Calculated properties

2H-WSe<sub>2</sub> in P6<sub>3</sub>/mmc, #194, Na substituting for W, Δμ<sub>i</sub> = 0 for all elements, relative to the elemental phases by r2SCAN+rVV10 with HSE06 band edges (remark: not checked against measurements) -> midgap formation energy 3.60 eV, lowest-formation-energy charge state at midgap -1 e
α-Al2O3 in R-3c, Co on Al's site, with the pure elements as reservoirs by r2SCAN with HSE06 band edges (remark: not checked against measurements) -> midgap formation energy 5.11 eV, lowest-formation-energy charge state at midgap -1 e